- β-Si3N4(0001) surface terminated with 6.0 OH nm⁻² and 6.0 NH nm⁻², reaction Ru(tmm)(CO)3 → Ru(tmm)(CO)2* + CO (Ru(tmm)(CO)3 = tricarbonyl(trimethylenemethane)ruthenium), 1.50 nm² cell: r²SCAN+rVV10 (remark: not checked against measurements; the slab has a lower form) reaction energy (from the separated reactants to the adsorbed products) 0.64 eV, reaction energy (from the separated reactants to the separated products) 0.86 eV, desorption energy of the gaseous product 0.22 eV
- Ru(0001), with a quarter layer of O in hcp hollows (2×2) versus amorphous Si3N4 with 4.3 NH2 and 4.3 NH per nm², initial uptake of MoF6 with no inhibitor, precursor at 10 Pa: transition-state theory on optB88-vdW//r²SCAN+rVV10 (no better than guessing on published processes) (remark: r2SCAN+rVV10 missed its lab check on sticking probabilities; first steps on ideal surfaces, not a film's selectivity; one patch of a glass that a learned potential made; the limits are for a further step that takes 1 s or no time; the slab has a lower form; this approach missed its lab check on selectivity) lower limit of log10 of the uptake rate on O-covered Ru over that on Si3N4 (250 °C) -0.7, lower limit of log10 of the uptake rate on O-covered Ru over that on Si3N4 (400 °C) -2.7, lower limit of log10 of the uptake rate on O-covered Ru over that on Si3N4 (550 °C) -5.1, upper limit of log10 of the uptake rate on O-covered Ru over that on Si3N4 (250 °C) 0.5, upper limit of log10 of the uptake rate on O-covered Ru over that on Si3N4 (400 °C) 1.7, upper limit of log10 of the uptake rate on O-covered Ru over that on Si3N4 (550 °C) 2.0
- the gas-phase dissociative ionization e⁻ + TeH(SiH3) → TeH⁺ + SiH3 + 2 e⁻: CCSD(T)//ωB97X-D3(BJ) (remark: not checked against measurements) thermochemical threshold energy at 0 K 11.59 eV
- two-atom system of uncharged Na and Mo in free space, lowest electronic state found: scalar-relativistic r²SCAN highest occupied orbital energy (1.8 Å apart) -3.73 eV, highest occupied orbital energy (2 Å apart) -3.59 eV, highest occupied orbital energy (2.2 Å apart) -3.52 eV, highest occupied orbital energy (2.4 Å apart) -3.48 eV, highest occupied orbital energy (2.6 Å apart) -3.46 eV
- the gas-phase dissociative ionization e⁻ + CHFBr2 → CFBr2⁺ + H + 2 e⁻: r²SCAN-D4//ωB97X-D3(BJ) thermochemical threshold energy at 0 K 11.88 eV
- two-atom system of uncharged Ni and Zn in free space, lowest electronic state found, spin-unrestricted: scalar-relativistic r²SCAN expectation value of S² (1.2 Å apart) 0.60, expectation value of S² (1.3 Å apart) 0.29, expectation value of S² (1.4 Å apart) 0.00, expectation value of S² (1.5 Å apart) 0.00, expectation value of S² (1.6 Å apart) 0.00, expectation value of S² (1.8 Å apart) 2.03
- gaseous OsCp⁻, triplet, anion of: (cyclopentadienyl)osmium: PBE0-D3(BJ)//ωB97X-D3(BJ) (remark: the singlet is spin-contaminated, so the true gap is probably about twice this; a ground state's spin is unsure) electronic energy of the singlet relative to the triplet 0.12 eV
- one excess Ag atom in hydrogenated a-Si with 10% H, charge +1, Fermi level at mid-gap, mean over cells' lowest sites: r2SCAN (remark: not checked against measurements; a learned potential made the glass; the glass settled further in some cells) solution energy (against bulk Ag) 0.41 eV, solution energy (against a free Ag atom) -2.46 eV
- parallel-stacked HfSe2 (top)/ZrSe2 (bottom) bilayer in the AbC BcA configuration, sites lettered from the bottom, anions in capitals, strained to a common lattice: rev-vdW-DF2 (remark: not checked against measurements) electrostatic potential step (vacuum above minus below) 25.1 mV, interlayer shear mode of rigid layers 8.9 cm-1, interlayer breathing mode of rigid layers 28.8 cm-1
- adsorbed GaCl3 on unpassivated Si(100) with a p(2×2) buckled-dimer reconstruction, coverage 0.85 per nm², reacted: split into Ga (on Si) and 3 × Cl (on Si), 3 Ga-Cl bonds opened: rev-vdW-DF2//r²SCAN+rVV10 (remark: the same calculation in r2SCAN+rVV10 missed its lab check; counts from the monomer, though the vapour can be largely dimers; other products may be lower) reactive adsorption energy from the gas (negative if exothermic) -3.73 eV
- boron-doped wurtzite GaN (25% of cation sites), stress-free, one quasi-random Ga36B12N48 cell, single domain: r2SCAN (remark: the same calculation in r2SCAN+rVV10 missed its lab check) piezoelectric constant d33 0.1 pm/V, piezoelectric constant d31 -0.6 pm/V, piezoelectric constant d15 -1.3 pm/V, piezoelectric constant d33,f of a clamped film (along c) -0.26 pm/V
- In-Ga-Zn oxide (amorphous, 2:1:3 metal atomic ratio), In atom (bonded to 6 O at 2.17 to 2.38 Å), defect-free, quenched sample 2: r²SCAN with semicore states (remark: such values missed their lab check, which had only other elements; a learned potential made the glass) quadrupole coupling C_Q of ¹¹⁵In 158 MHz
- cubic indium(III) oxide, Zr_In, C2-symmetric In site, charge +1, no free-carrier scattering, 1e20 defects/cm³: r²SCAN + T-matrix and Boltzmann transport (remark: this method missed its lab check on dopants that give free carriers; the defect's scattering is probably a little low) lattice thermal conductivity at 200 K 22.5 W/(m K), lattice thermal conductivity at 400 K 9.49 W/(m K), lattice thermal conductivity at 600 K 6.27 W/(m K)
- (100) crystal plane of beta-phase ZrF4, as a surface, reaction Zr(TMEDA)* + 4 F* → Zr vacancy + ZrF4(TMEDA)(g) (TMEDA = tetramethylethylenediamine) at a top Zr atom (originally bonded to 6 F), 1.54 nm² cell: rev-vdW-DF2//r²SCAN+rVV10 (remark: not checked against measurements) desorption energy of the etch product 2.47 eV
- the I2 stacking fault on (0001) in a random hcp Ru0.833Mo0.167 alloy, without segregation: r2SCAN (remark: rough) expansion normal to the fault 0.08 Å
- hydroxylated (-111) surface of monoclinic HfO2 with 2.3 terminal and 2.3 bridging OH groups per nm², Cl atom (bonded to Mo, and to Hf of the surface; Cl-Mo 2.46 Å, Cl-surface Hf 2.72 Å) of intact adsorbed MoOCl4, coverage 0.76 per nm²: HSE06 ΔSCF on r²SCAN+rVV10 geometries (remark: its lab check passed, but had no case like this; partly dissociated, with a bond stretched by over 18%; a bond of the surface opens) core-level Cl 2p3/2 binding energy (from the vacuum level of the adsorbate-free surface, calibrated to one measured line) 203.85 eV